| compound | space group | case | functional | remark | result |
|---|---|---|---|---|---|
| Mo((CH3)3CN)2(N(CH3)2)N adsorbed on Mo/N-terminated β-Mo2N(001) | - | - | optB88-vdW//rev-vdW-DF2 | the same calculation in rev-vdW-DF2 missed its lab check; the program warned about an electronic state | formation energy (against Mo(s), CH4(g), NH3(g) and H2(g)) 3.33 eV |
| amorphous SiO2 film surface with an areal OH density of 4.1/nm² | - | reaction [C8H10O2Si]H* + RuO4 → [C8H10O2Si]ORuO2(OH)* at a full inhibitor layer of trimethoxy(phenyl)silane (bound by SiPh(OMe)3 + H* → SiC8H11O2* + CH4O; 2.1 per nm²), less one molecule per cell,, supercell area 1.45 nm², p_gas = 10 Pa | transition-state theory on HSE06-D3(BJ)//r2SCAN+rVV10 | not checked against measurements; a lower path may exist; its electronic state is in doubt; one patch of a glass that a learned potential made; the reference layer relaxed to a lower form; the slab has a lower form; with estimated vibrations | log10 of the net rate per site in s⁻¹, ignoring competing reactions (150 °C) -5.1; log10 of the net rate per site in s⁻¹, ignoring competing reactions (250 °C) -4.1; log10 of the net rate per site in s⁻¹, ignoring competing reactions (350 °C) -3.3 |
| the reaction H2* + F* → HF* + H* on Mo(110) precovered with 7.1 F per nm² | - | 1.12 nm² cell | RPBE//rev-vdW-DF2 | the layer rearranges into a higher form than its reference, and a lower one may exist | activation barrier from the separately adsorbed reactants 0.72 eV |
| gaseous GeHF2 | - | name: difluorogermyl radical | ωB97X-D3(BJ) | - | zero-point energy 0.307 eV |
| clean Si(100)-p(2×2) with buckled dimers | - | C atom (in CH3In; bonded to 3 H and In) of reacted InMe3 (split into CH3In (on Si) and 2 × CH3 (on Si)), 0.85 nm⁻² coverage | r2SCAN ΔSCF on r2SCAN+rVV10 geometries | its lab check passed, but had no case like this; other products may be lower | core-level C 1s binding energy (from the vacuum level of the adsorbate-free surface, calibrated to one measured line) 288.58 eV |
| planar-constrained layered hexagonal phase of AlN with 2.08% of the cations replaced by Mg and 2.08% of the anions by O | - | stress-free, Al47MgN47O SQS supercell, one configuration | DFT-PBEsol | not checked against measurements | lattice constant a 3.304 Å; lattice constant c 4.148 Å |
| gaseous BCl2(OiPr) | - | name: dichloro(isopropoxy)borane | r2SCAN-D4//ωB97X-D3(BJ) | not checked against measurements | vertical ionization energy 10.38 eV; adiabatic ionization energy 10.04 eV |
| acetic acid adsorbed on bare amorphous InGaZnO4 | - | coverage 0.86 per nm², reacted: split into C2H3O2 (on In and Zn) and H (on O), 1 O-H bond opened | HSE06-D3//r2SCAN+rVV10 | not checked against measurements; one small patch, and a learned potential made the glass; other products may be lower | reactive adsorption energy from the gas (negative if exothermic) -2.27 eV |
| cuprite (Cu2O) | - | Mg replacing Cu, minimum-energy configuration at every charge state | DD-r2SCAN | not checked against measurements | relaxation volume (charge +1, Fermi level at the valence band top) -11.4 Å³; relaxation volume (charge +1, Fermi level at the conduction band bottom) -8.1 Å³; slope of the formation energy with tensile biaxial strain in the (001) plane (charge +1, Fermi level at the valence band top, minimum over orientations) 4 meV/%; slope of the formation energy with tensile biaxial strain in the (001) plane (charge +1, Fermi level at the valence band top, maximum over orientations) 59 meV/%; slope of the formation energy with tensile strain under uniaxial stress along [110] (charge +1, Fermi level at the valence band top, minimum over orientations) -2 meV/%; slope of the formation energy with tensile strain under uniaxial stress along [110] (charge +1, Fermi level at the valence band top, maximum over orientations) 27 meV/% |
| P2O5-SiO2 glass with an atomic ratio Si:P of 8:1 (model composition Si32P4O74) | - | reaction P-O + H2 → P-H + H-O of one molecule with one P-O bond, one typical scissile bond of 1.55 Å, first coordination shell of the attacked P: 4 O, of the leaving O: 1 P and 1 Si subtending 145° | PBE0-D3(BJ) on r2SCAN+rVV10 geometries | the glass is a bond-switching model; the highest of 2 saddles; the H passes by way of another atom; a higher saddle may lie on the way | calculated gap of the cell at Γ (at the transition state) 6.55 eV |
| hexagonal YZn5 | P6/mmm | DFT-r2SCAN optimised crystal structure | DFT (r2SCAN) | - | mean Fermi velocity 8.22 ×10⁵ m/s |
| gaseous W(O)H | - | name: hydridooxotungsten | ωB97M-V//ωB97X-D3(BJ) | the doublet is spin-contaminated, so the true gap may differ much | electronic energy of the doublet relative to the quartet 0.28 eV |
| bare GaAs (110) substrate | - | surface Ga atom (bonded to 3 As, and to S of the adsorbate; 0.4 Å below the adsorbate-free surface's top heavy atom) beside intact adsorbed EtSH, 0.74 nm⁻² coverage | r2SCAN ΔSCF on r2SCAN+rVV10 geometries | its lab check passed, but had no case like this | core-level Ga 2p3/2 binding-energy shift (relative to the substrate's own line) 0.08 eV; initial-state part of the Ga 2p3/2 shift (relative to the substrate's own line) -0.13 eV; final-state (screening) part of the Ga 2p3/2 shift (relative to the substrate's own line) 0.21 eV |
| isolated neutral Co–Lu diatomic system | - | head-on impact, CM-frame energies, lowest electronic state obtained | scalar-relativistic MP2 | not checked against measurements; less sure, as one determinant describes the pair poorly; far from CCSD(T), as second order isn't enough | distance of closest approach (at 1 eV) 1.503 Å; distance of closest approach (at 3 eV) 1.466 Å; distance of closest approach (at 10 eV) 1.371 Å; distance of closest approach (at 30 eV) 1.231 Å |
| gas-phase reaction AsH2 → AsH + H | - | - | a collision-limit estimate on ωB97M(2)//PBE0-D3(BJ) | not checked against measurements | log10 of an upper bound on the high-pressure rate constant in s⁻¹ (200 °C) -16.4; log10 of an upper bound on the high-pressure rate constant in s⁻¹ (300 °C) -10.8; log10 of an upper bound on the high-pressure rate constant in s⁻¹ (400 °C) -6.8 |
| the third transition state in the aqueous cleavage of the Si-Si bond of SiH-Si at a corner of a ten-atom cage cut from silicon and capped with H, as on a (111) face (a cluster model of silicon) by water | - | 3 further explicit waters, in pure water, associative path; at this point: 2 H transfers | ωB97M-V/SMD//B3LYP-D4 | - | intrinsic atomic orbital charge on the central Si 0.70 e; intrinsic atomic orbital charge on the leaving Si -0.10 e |